{"formula": "L10 AgAu", "sg": "P4/mmm, tetragonal", "case": "+1% biaxial strain in the (100) plane, other dimensions held", "xc": "PBE", "softest optical mode frequency at q = 0 (negative if unstable) [1/cm]": 82.80}
{"formula": "MoW₂", "sg": "P3̄m1, trigonal", "case": "+3% biaxial strain in the (0001) plane", "xc": "EAM (force field)", "softest optical mode frequency at q = 0 (negative if unstable) [1/cm]": 132.3}
{"formula": "cubic O₃SrW", "xc": "PBEsol", "softest optical mode frequency at q = 0 (negative if unstable) [1/cm]": 94.81}
{"formula": "CuAu-ordered Ga2SbAs", "sg": "P-4m2", "case": "+0.75% biaxial strain in the (100) plane", "xc": "r2SCAN", "softest optical mode frequency at q = 0 (negative if unstable) [1/cm]": 68.08}
{"formula": "ZrSiC2", "sg": "P-4m2", "xc": "PBEsol", "softest optical mode frequency at q = 0 (negative if unstable) [1/cm]": 218.9}
{"formula": "α-germanium telluride", "sg": "R3m, rhombohedral", "xc": "PBE", "softest optical mode frequency at q = 0 (negative if unstable) [1/cm]": 94.03}
{"formula": "KLiNb₂O₆", "sg": "R32, rhombohedral", "xc": "SevenNet-l3i5 (machine-learned potential)", "softest optical mode frequency at q = 0 (negative if unstable) [1/cm]": -213.4}
{"formula": "B2 CoFe", "case": "-2% biaxial strain in the (001) plane", "xc": "PBE", "softest optical mode frequency at q = 0 (negative if unstable) [1/cm]": 246.3}
{"formula": "K5LiS6", "sg": "Amm2", "xc": "SevenNet-0+D3(BJ) (machine-learned potential)", "remark": "doubtful: it relaxed to a cell whose proportions differ from the given one's by over 8%", "softest optical mode frequency at q = 0 (negative if unstable) [1/cm]": -27.50}
{"formula": "BN", "sg": "P-6m2", "case": "+1% biaxial strain in the (0001) plane", "xc": "rev-vdW-DF2", "softest optical mode frequency at q = 0 (negative if unstable) [1/cm]": 52.12}
{"formula": "C₄Hf₃Zr", "sg": "P4/mmm, tetragonal", "xc": "PET-MAD-S 1.6 (machine-learned potential)", "softest optical mode frequency at q = 0 (negative if unstable) [1/cm]": 101.4}
{"formula": "As₂In₄PSb", "sg": "Pmm2, orthorhombic", "xc": "PBEsol", "softest optical mode frequency at q = 0 (negative if unstable) [1/cm]": 33.25}
{"formula": "cubic PbHfO3", "sg": "Pm-3m", "xc": "PBE+rVV10L", "softest optical mode frequency at q = 0 (negative if unstable) [1/cm]": -103.0}
{"formula": "BiNa₆P", "sg": "P6̄m2, hexagonal", "case": "+0.75% biaxial strain in the (0001) plane", "xc": "PBEsol", "softest optical mode frequency at q = 0 (negative if unstable) [1/cm]": 52.19}
{"formula": "GeN₂Zr", "sg": "R3̄m, rhombohedral", "xc": "MACE-MPA-0 (machine-learned potential)", "softest optical mode frequency at q = 0 (negative if unstable) [1/cm]": -258.4}
{"formula": "GaAlP2", "sg": "P-4m2", "case": "-1.6% biaxial strain in the (100) plane", "xc": "PBEsol", "softest optical mode frequency at q = 0 (negative if unstable) [1/cm]": 111.7}
{"formula": "GeSi₆Sn", "sg": "R3m, rhombohedral", "case": "at 1 GPa", "xc": "LDA", "softest optical mode frequency at q = 0 (negative if unstable) [1/cm]": 86.10}
{"formula": "CeCo₂LaSi₂", "sg": "P4mm, tetragonal", "xc": "PET-OMat-S (machine-learned potential)", "softest optical mode frequency at q = 0 (negative if unstable) [1/cm]": 103.9}
{"formula": "MnAl2B6", "sg": "C2/m", "xc": "MACE-MPA-0 (machine-learned potential)", "softest optical mode frequency at q = 0 (negative if unstable) [1/cm]": 134.2}
{"formula": "GaInNSb", "sg": "R3m, rhombohedral", "xc": "PET-OMat-S (machine-learned potential)", "softest optical mode frequency at q = 0 (negative if unstable) [1/cm]": 56.93}
{"formula": "AlLa₂O₆Sc", "sg": "P4/mmm, tetragonal", "xc": "CHGNet 0.3.0 (machine-learned potential)", "softest optical mode frequency at q = 0 (negative if unstable) [1/cm]": -156.7}
{"formula": "CsCl-type ruthenium aluminide", "case": "+3% biaxial strain in the (001) plane, other dimensions held", "xc": "PBE", "softest optical mode frequency at q = 0 (negative if unstable) [1/cm]": 271.4}
{"formula": "C₄Ge₂Si₅Zr", "sg": "Pmm2, orthorhombic", "xc": "GFN1-xTB (tight binding)", "remark": "doubtful: it relaxed to a cell whose proportions differ from the given one's by over 8%", "softest optical mode frequency at q = 0 (negative if unstable) [1/cm]": 56.10}
{"formula": "GeSeTh", "sg": "I4/mmm, tetragonal", "case": "on the lattice of ThGeTe", "xc": "PBEsol", "softest optical mode frequency at q = 0 (negative if unstable) [1/cm]": -58.95}
{"formula": "LiPtSi", "sg": "F4̄3m, cubic", "case": "+3% biaxial strain in the (001) plane, other dimensions held", "xc": "AM05", "softest optical mode frequency at q = 0 (negative if unstable) [1/cm]": 232.4}
{"formula": "C₅PbSi₄", "sg": "P3m1, trigonal", "xc": "PET-OMAD-S (machine-learned potential)", "softest optical mode frequency at q = 0 (negative if unstable) [1/cm]": 74.87}
{"formula": "L10 CuNi", "case": "+4.5% biaxial strain in the (100) plane", "xc": "PET-OMAD-S (machine-learned potential)", "softest optical mode frequency at q = 0 (negative if unstable) [1/cm]": 162.6}
{"formula": "AgAl₃Co₂", "sg": "P2/m, monoclinic", "xc": "PET-OMat-S (machine-learned potential)", "softest optical mode frequency at q = 0 (negative if unstable) [1/cm]": 97.38}
{"formula": "fluorite-type cobalt disilicide", "case": "+2.4% uniaxial strain along [111], other dimensions held", "xc": "GFN1-xTB (tight binding)", "softest optical mode frequency at q = 0 (negative if unstable) [1/cm]": 279.9}
{"formula": "O₁₀PTaV₂", "sg": "P4, tetragonal", "xc": "SevenNet-l3i5 (machine-learned potential)", "softest optical mode frequency at q = 0 (negative if unstable) [1/cm]": 48.97}
{"formula": "cuprous oxide", "sg": "R3̄m, rhombohedral", "case": "+2.4% uniaxial strain along [1-100]", "xc": "PBEsol", "softest optical mode frequency at q = 0 (negative if unstable) [1/cm]": 76.57}
{"formula": "NiAs-type NiBi", "sg": "P63/mmc", "case": "+2% uniaxial strain along [0001], other dimensions held", "xc": "LDA", "softest optical mode frequency at q = 0 (negative if unstable) [1/cm]": 93.93}